Calculated properties

monoclinic hafnia, vacancy–Y defect pair (VO–YHf), 3-fold Hf-coordinated O site, mean distance 2.08 Å, total magnetic moment 0 μB for q = -1 and 1 μB for q = -2; r2SCAN + one-dimensional multiphonon theory with HSE06 coupling (remark: the pair isn't bound at some charges; one charge would lose its carrier to a band; such values missed their lab check badly, and real capture can be far faster); σn (direct multiphonon, 300 K, q = -1): 6.4e-21 cm²
germanium, C–C defect pair (CGe–CGe), spin-polarized, total moment 1 μB at charge state -1 and 0 μB at charge state -2; HISS + one-dimensional multiphonon theory with HSE06 coupling (remark: the spin is unsure; the pair isn't bound at some charges; from an extrapolated curve; other routes probably dominate; such values missed their lab check badly, and real capture can be far faster); direct multiphonon-emission cross section for valence-band hole capture at 300 K, q = -2: 4.6e-23 cm²
rutile TiO2 (P42/mnm), Re on Ti's site, net spin 0 μB at charge +3 and 1 μB at charge +2; DD-r2SCAN + one-dimensional multiphonon theory with HSE06 coupling (remark: depends on the cell's size; the host also self-traps holes; other routes probably dominate; such values missed their lab check badly, and real capture can be far faster); direct multiphonon-emission cross section for valence-band hole capture at 300 K, q = +2: 3.7e-20 cm²
4H-silicon carbide (P6_3mc), C–Sc defect pair (C_{i}–Sc_{Si}), quasi-cubic Si site, spin moment 0 μB in charge state +1 and 1 μB in charge state 0; r2SCAN + one-dimensional multiphonon theory with HSE06 coupling (remark: such values missed their lab check badly, and real capture can be far faster); direct multiphonon-emission cross section for valence-band hole capture at 300 K, q = 0: 9.4e-17 cm²
gallium arsenide, vacancy–O defect pair (VGa–OAs), spin-polarized, total moment 1 μB at charge state -1 and 0 μB at charge state -2; HISS + one-dimensional multiphonon theory with HSE06 coupling (remark: from an extrapolated curve; other routes probably dominate; such values missed their lab check badly, and real capture can be far faster); σn (direct multiphonon, 300 K, q = -1): 1.1e-21 cm²
hexagonal lanthana (P-3m1), N at the O position (NO), spin-polarized, total moment 1 μB at charge state 0 and 0 μB at charge state -1; HSE06 + one-dimensional multiphonon theory (remark: the host also self-traps holes; other routes probably dominate; such values missed their lab check badly, and real capture can be far faster); direct multiphonon-emission cross section for valence-band hole capture at 300 K, q = -1: 6.1e-22 cm²; direct multiphonon-emission cross section for valence-band hole capture at 150 K, q = -1: 4.2e-23 cm²; direct multiphonon-emission cross section for valence-band hole capture at 450 K, q = -1: 7.7e-21 cm²; hole trapping coefficient at 300 K via direct multiphonon emission, trap charge state -1 prior to capture: 4.7e-15 cm³/s; local Arrhenius activation energy of the cross-section for capturing a hole at charge -1, near 300 K: 0.15 eV
β-gallium(III) oxide (C2/m), vacancy–Zr defect pair (VGa–ZrGa), Ga sites: CN = 4 to O, d_avg = 1.84 Å, and CN = 4 to O, d_avg = 1.84 Å, M = 1 μB (q = -1), 0 μB (q = -2), metastable at q = -1; HSE06 + one-dimensional multiphonon theory (remark: it has rearranged away from the named sites; one charge is never the lowest (negative U); the carrier changes its orbital on the way; the host also self-traps holes; from an extrapolated curve; near or past the s-wave limit, so it only shows fast capture; such values missed their lab check badly, and real capture can be far faster); direct multiphonon-emission cross section for valence-band hole capture at 300 K, q = -2: 7.8e-14 cm²; direct multiphonon-emission cross section for valence-band hole capture at 150 K, q = -2: 1.4e-13 cm²; direct multiphonon-emission cross section for valence-band hole capture at 450 K, q = -2: 5.4e-14 cm²; hole trapping coefficient at 300 K via direct multiphonon emission, trap charge state -2 prior to capture: 4.7e-07 cm³/s; local Arrhenius activation energy of the cross-section for capturing a hole at charge -2, near 300 K: -0.02 eV
alpha-quartz silica (P3_221), Ag at the Si position (AgSi), spin-polarized, total moment 1 μB at charge state 0 and 0 μB at charge state -1; HSE06 + one-dimensional multiphonon theory (remark: a lower electronic state was found; from an extrapolated curve; near or past the s-wave limit, so it only shows fast capture; depends on where the coupling is taken; such values missed their lab check badly, and real capture can be far faster); direct multiphonon-emission cross section for valence-band hole capture at 300 K, q = -1: 2.9e-14 cm²; direct multiphonon-emission cross section for valence-band hole capture at 150 K, q = -1: 3.7e-14 cm²; direct multiphonon-emission cross section for valence-band hole capture at 450 K, q = -1: 3.3e-14 cm²; hole trapping coefficient at 300 K via direct multiphonon emission, trap charge state -1 prior to capture: 1.6e-07 cm³/s; local Arrhenius activation energy of the cross-section for capturing a hole at charge -1, near 300 K: 0.00 eV
silicon, C–Zn defect pair (C_{i}–Zn_{Si}), spin-polarized, total moment 1 μB at charge state +1 and 0 μB at charge state 0; DD-r2SCAN + one-dimensional multiphonon theory with HSE06 coupling (remark: it has rearranged away from the named sites; the same atoms are lower as another defect; such values missed their lab check badly, and real capture can be far faster); direct multiphonon-emission cross section for valence-band hole capture at 300 K, q = 0: 4.9e-16 cm²
wurtzite GaN (P63mc), B on Ga's site next to Li on Ga's site, net spin 1 μB at charge -1 and 0 μB at charge -2; DD-r2SCAN + one-dimensional multiphonon theory with HSE06 coupling (remark: depends on where the coupling is taken; such values missed their lab check badly, and real capture can be far faster); σn (direct multiphonon, 300 K, q = -1): 4.6e-24 cm²
zircon-type ZrSiO4, N at the O position (NO), overall spin moment 2 μB when the defect charge is +3, 1 μB when it is +2, metastable arrangement when it is +2; HSE06 + one-dimensional multiphonon theory (remark: one charge is never the lowest (negative U); the same atoms are lower as another defect; the repulsion is overstated; such values missed their lab check badly, and real capture can be far faster); direct multiphonon-emission cross section for valence-band hole capture at 300 K, q = +2: 5.8e-21 cm²; direct multiphonon-emission cross section for valence-band hole capture at 150 K, q = +2: 7.4e-23 cm²; direct multiphonon-emission cross section for valence-band hole capture at 450 K, q = +2: 4.2e-20 cm²; hole trapping coefficient at 300 K via direct multiphonon emission, trap charge state +2 prior to capture: 3.5e-14 cm³/s; local Arrhenius activation energy of the cross-section for capturing a hole at charge +2, near 300 K: 0.14 eV
α-quartz germania, O-site vacancy (VO), overall spin moment 1 μB when the defect charge is +1, 0 μB when it is 0, metastable arrangement when it is 0; r2SCAN + one-dimensional multiphonon theory with HSE06 coupling (remark: one charge is never the lowest (negative U); such values missed their lab check badly, and real capture can be far faster); direct multiphonon-emission cross section for valence-band hole capture at 300 K, q = 0: 1.8e-20 cm²
zinc oxide, H–N defect pair (H_{i}–N_{O}), overall spin moment 1 μB when the defect charge is +1, 0 μB when it is 0, metastable arrangement when it is 0; HSE06 + one-dimensional multiphonon theory (remark: the carrier changes its orbital on the way; one vibration describes it poorly; from an extrapolated curve; near or past the s-wave limit, so it only shows fast capture; such values missed their lab check badly, and real capture can be far faster); direct multiphonon-emission cross section for valence-band hole capture at 300 K, q = 0: 4.7e-14 cm²; direct multiphonon-emission cross section for valence-band hole capture at 150 K, q = 0: 5.7e-14 cm²; direct multiphonon-emission cross section for valence-band hole capture at 450 K, q = 0: 4.2e-14 cm²; hole trapping coefficient at 300 K via direct multiphonon emission, trap charge state 0 prior to capture: 4.2e-07 cm³/s; local Arrhenius activation energy of the cross-section for capturing a hole at charge 0, near 300 K: -0.01 eV
InGaZnO4 (P2/m), Si on Ga's site next to a vacancy of In, with its cations ordered, on the In site with 6 O neighbours at a mean 2.19 Å, net spin 1 μB at charge -1 and 0 μB at charge -2; HSE06 + one-dimensional multiphonon theory (remark: from an extrapolated curve; near or past the s-wave limit, so it only shows fast capture; such values missed their lab check badly, and real capture can be far faster); direct multiphonon-emission cross section for valence-band hole capture at 300 K, q = -2: 1.5e-13 cm²; direct multiphonon-emission cross section for valence-band hole capture at 150 K, q = -2: 3e-13 cm²; direct multiphonon-emission cross section for valence-band hole capture at 450 K, q = -2: 1e-13 cm²; hole trapping coefficient at 300 K via direct multiphonon emission, trap charge state -2 prior to capture: 1.3e-06 cm³/s; local Arrhenius activation energy of the cross-section for capturing a hole at charge -2, near 300 K: -0.03 eV
wurtzite AlN (P63mc), S on N's site, net spin 0 μB at charge +1 and 1 μB at charge 0; DD-r2SCAN + one-dimensional multiphonon theory with HSE06 coupling (remark: from an extrapolated curve; other routes probably dominate; near or past the s-wave limit, so it only shows fast capture; such values missed their lab check badly, and real capture can be far faster); σn (direct multiphonon, 300 K, q = +1): 6e-13 cm²
baddeleyite (zirconium dioxide), C at an interstitial site (C_{i}), overall spin moment 1 μB when the defect charge is -1, 0 μB when it is -2, metastable arrangement when it is -1; HISS + one-dimensional multiphonon theory with HSE06 coupling (remark: one charge is never the lowest (negative U); depends on where the coupling is taken; such values missed their lab check badly, and real capture can be far faster); σn (direct multiphonon, 300 K, q = -1): 4.3e-19 cm²